| Compound | System | Functional | Remark | Activation energy for reaction out of the adsorbed state from the Arrhenius equation at 250 °C [eV] | log10(ν / s⁻¹) of the reaction out of the adsorbed state at 250 °C | log10(k/s⁻¹) from the adsorbed state at 250 °C | log10 of the reaction probability at 250 °C |
|---|---|---|---|---|---|---|---|
| amorphous HfO₂ film surface with an areal OH density of 6.7/nm² | reaction O-H* + HfCp(OMe)3 → O-Hf(C5H5)(OMe)2* + MeOH (HfCp(OMe)3 = (cyclopentadienyl)trimethoxohafnium) at a full inhibitor layer of (dimethylamino)trimethylsilane (bound by SiMe3(NMe2) + H* → SiC3H9* + C2H7N; 2.5 per nm²), less one molecule per cell,, 1.19 nm² supercell, gas pressure 10 Pa | transition-state theory on r2SCAN+rVV10 | not checked against measurements; one patch of a glass that a learned potential made; with estimated vibrations | 0.85 | 13.1 | 4.9 | -4.3 |